A C atom (bonded to 3 H and C; one of 3 alike) of intact adsorbed tBuCOOH on hydroxylated m-ZrO₂(1̄11) at a bridging OH coverage of 4.5 nm⁻² (0.75 nm⁻² coverage) was studied in HSE06 ΔSCF on r²SCAN+rVV10 geometries (remark: not checked against measurements; at best metastable, as a reacted form is lower), where its core-level C 1s binding-energy shift (relative to C bonded to 3 H and C in gaseous tBuCOOH, a mean over 3 such atoms) equals -0.41 eV.
Within r²SCAN ΔSCF on r²SCAN+rVV10 geometries, a C atom (in a molecule with no bond to the surface; bonded to 2 H and 2 C; one of 2 alike) of intact adsorbed BuOH on a-SiO₂ (4.1 OH/nm²) (0.69 nm⁻² coverage) (remark: not checked against measurements; one small patch, and a learned potential made the glass; the surface is metastable, as it has a lower form) is found to have a core-level C 1s binding-energy shift (relative to C bonded to 2 H and 2 C in gaseous BuOH, a mean over 2 such atoms) of -0.73 eV, an initial-state part of the C 1s shift (relative to C bonded to 2 H and 2 C in gaseous BuOH, a mean over 2 such atoms) of 0.09 eV and a final-state (screening) part of the C 1s shift (relative to C bonded to 2 H and 2 C in gaseous BuOH, a mean over 2 such atoms) of -0.82 eV.
A C atom (bonded to H, N and C; one of 2 alike) of intact adsorbed pyridine on fluorinated ZnO(101̄0) (wurtzite) with F at 11.9 per nm² (0.75 nm⁻² coverage) was studied in PBEsol ΔSCF on r²SCAN+rVV10 geometries (remark: not checked against measurements; the surface is metastable, as it has a lower form; a bond of the surface opens), where its core-level C 1s binding-energy shift (relative to C bonded to H, N and C in gaseous pyridine) equals 0.97 eV.
Within HSE06 ΔSCF on r²SCAN+rVV10 geometries, a C atom (in C10H24N3W; bonded to 3 H and N; one of 2 alike) of the adsorbed product of the step O-H* + W(NtBu)2(NMe2)2 → O-W(NtBu)2(NMe2)* + HNMe2 on (0001)-oriented α-Al₂O₃ with its surface hydroxylated to 15.3 bridging OH per nm² (0.73 nm⁻² coverage) (remark: not checked against measurements; the product may have lower forms) is found to have a core-level C 1s binding-energy shift (relative to C bonded to 3 H and N in gaseous W(NtBu)2(NMe2)2) of -1.42 eV.
A C atom (bonded to 3 H and C; 1.4 Å above the adsorbate-free surface's top heavy atom) of intact adsorbed ZnEt2 on monoclinic HfO₂(1̄11) fluorinated to 18.3 F atoms/nm² (0.76 nm⁻² coverage) was studied in r²SCAN ΔSCF on r²SCAN+rVV10 geometries (remark: not checked against measurements; the surface is metastable, as it has a lower form; a bond of the surface opens), where its core-level C 1s binding-energy shift (relative to C bonded to 3 H and C in gaseous ZnEt2) equals -0.09 eV, its initial-state part of the C 1s shift (relative to C bonded to 3 H and C in gaseous ZnEt2) equals 0.98 eV and its final-state (screening) part of the C 1s shift (relative to C bonded to 3 H and C in gaseous ZnEt2) equals -1.07 eV.